Simulation summary

According to HSE06, with r²SCAN's spin-orbit correction, Tl2CeCu2S4 in No. 12 has a theoretical band gap energy Eg of the photodiode material of 1.36 eV.
At the HSE06, with r²SCAN's spin-orbit correction level, SbSeBr in No. 62 shows a theoretical band gap energy Eg of the photodiode material of 1.71 eV.
At the HSE06, with r²SCAN's spin-orbit correction level, NaZnAs in No. 129 shows a theoretical band gap energy Eg of the photodiode material of 1.06 eV.
According to HSE06, with r²SCAN's spin-orbit correction, CsInS2 in No. 15 has a theoretical band gap energy Eg of the photodiode material of 3.26 eV.
According to HSE06, with r²SCAN's spin-orbit correction, KInTe2 in I4/mcm has a theoretical band gap energy Eg of the photodiode material of 1.61 eV.
According to HSE06, without spin-orbit coupling, CuAlS2 in R-3m (wavelength: 250, thickness: 2000, diameter: 50, bias: 3, gap: HSE06, bands: semilocal) has a theoretical band gap energy Eg of the photodiode material of 2.55 eV.
At the HSE06, with r²SCAN's spin-orbit correction level, Ga4Se3S in No. 186 shows a theoretical band gap energy Eg of the photodiode material of 1.96 eV.
At the HSE06, with r²SCAN's spin-orbit correction level, K2CeCu2S4 in C2/m shows a theoretical band gap energy Eg of the photodiode material of 1.29 eV.
According to HSE06, with r²SCAN's spin-orbit correction, GaAl3N4 in No. 6 has a theoretical band gap energy Eg of the photodiode material of 4.92 eV.
According to HSE06, with r²SCAN's spin-orbit correction, MgHfO3 in No. 148 (wavelength: 213, thickness: 1200, diameter: 40, bias: 3, gap: HSE06, bands: semilocal, hole mobility: 2) (remark: with an input set by hand) has a theoretical band gap energy Eg of the photodiode material of 6.75 eV.
At the HSE06, with r²SCAN's spin-orbit correction level, irarsite (IrAsS) in P213 (wavelength: 405, thickness: 2000, diameter: 20, bias: 3, gap: HSE06, bands: semilocal) shows a theoretical band gap energy Eg of the photodiode material of 2.34 eV.
At the HSE06, with r²SCAN's spin-orbit correction level, CoAsS in No. 198 shows a theoretical band gap energy Eg of the photodiode material of 1.73 eV.
According to HSE06, with r²SCAN's spin-orbit correction, bismuthinite (Bi2S3) in No. 62 has a theoretical band gap energy Eg of the photodiode material of 1.49 eV.
At the HSE06, without spin-orbit coupling level, thortveitite (Sc2Si2O7) in C2/m shows a theoretical band gap energy Eg of the photodiode material of 6.39 eV.
According to HSE06, with r²SCAN's spin-orbit correction, Bi3InS6 in No. 160 has a theoretical band gap energy Eg of the photodiode material of 0.85 eV.
At the HSE06, with r²SCAN's spin-orbit correction level, Sr3In2P4 in No. 58 shows a theoretical band gap energy Eg of the photodiode material of 1.31 eV.
At the HSE06, with r²SCAN's spin-orbit correction level, Bi2AlSe2BrCl4 in P-1 shows a theoretical band gap energy Eg of the photodiode material of 1.15 eV.
According to HSE06, with r²SCAN's spin-orbit correction, LaTeI in Pmmn has a theoretical band gap energy Eg of the photodiode material of 2.44 eV.
According to HSE06, with r²SCAN's spin-orbit correction, ScGaN2 in No. 33 has a theoretical band gap energy Eg of the photodiode material of 4.55 eV.
According to HSE06, with r²SCAN's spin-orbit correction, InSb3Se6 in No. 160 has a theoretical band gap energy Eg of the photodiode material of 0.43 eV.
At the HSE06, with r²SCAN's spin-orbit correction level, Cu2InGaTe4 in No. 82 shows a theoretical band gap energy Eg of the photodiode material of 0.97 eV.
According to HSE06, without spin-orbit coupling, Si2BP in Pna21 (wavelength: 580, thickness: 600, diameter: 10, bias: 0.5, gap: HSE06, bands: semilocal) has a theoretical band gap energy Eg of the photodiode material of 1.09 eV.
According to HSE06, with r²SCAN's spin-orbit correction, NaAgO in No. 139 has a theoretical band gap energy Eg of the photodiode material of 2.41 eV.
According to HSE06, without spin-orbit coupling, wurtzite BP has a theoretical band gap energy Eg of the photodiode material of 1.68 eV.
At the HSE06, with r²SCAN's spin-orbit correction level, ilmenite-type TlSbO3 in R-3 shows a theoretical band gap energy Eg of the photodiode material of 3.19 eV.
At the HSE06, with r²SCAN's spin-orbit correction level, orthorhombic MgGeN2 in Pna21 (wavelength: 355, thickness: 2000, diameter: 50, bias: 3, gap: HSE06, bands: hse06) shows a theoretical band gap energy Eg of the photodiode material of 4.18 eV.
At the HSE06, with r²SCAN's spin-orbit correction level, As2P3Se9 in No. 14 shows a theoretical band gap energy Eg of the photodiode material of 2.20 eV.
According to HSE06, with r²SCAN's spin-orbit correction and a shift set by hand, BaGe4O9 in No. 150 (wavelength: 193, thickness: 2000, diameter: 50, bias: 3, gap: HSE06, bands: semilocal, shift: 0.98) (remark: with an input set by hand) has a theoretical band gap energy Eg of the photodiode material of 6.20 eV.
At the HSE06, with r²SCAN's spin-orbit correction level, BiCdSe2Br in No. 62 shows a theoretical band gap energy Eg of the photodiode material of 1.76 eV.
According to HSE06, with r²SCAN's spin-orbit correction, InSbS in No. 12 has a theoretical band gap energy Eg of the photodiode material of 1.35 eV.
According to HSE06, with r²SCAN's spin-orbit correction, SnS2 in No. 14 has a theoretical band gap energy Eg of the photodiode material of 3.07 eV.
At the HSE06, without spin-orbit coupling level, LiCa2CuN2 in No. 136 shows a theoretical band gap energy Eg of the photodiode material of 2.12 eV.